Simulation summary

Task: estimate the HSE06 result for Se-site Bi (BiSe) in MgCd2SeTe2 in P3m1, trigonal (1 in 4).
Answer: calculated energy separation between the highest filled and lowest empty states 0.540 eV, total magnetic moment per cell 1 Bohr magnetons and maximum local spin moment 0.319 Bohr magnetons

Task: estimate the PBE result for ordered ZnS0.4Se0.4Te0.2 in I-4m2, tetragonal.
Answer: CBM effective mass 0.11 m_0

Task: estimate the PBE result for the (010) surface of HfTiSi4 in Amm2 (5.4 Å film).
Answer: average DOS within approximately ±0.2 eV of the Fermi level 0.786 states/eV per atom

Task: estimate the LDA result for a neutral Ga vacancy in GaAlS3 in R3c (40-atom cell, from the pure elements) (remark: doubtful: it includes the strain energy of another functional's geometry).
Answer: defect formation energy 4.82 eV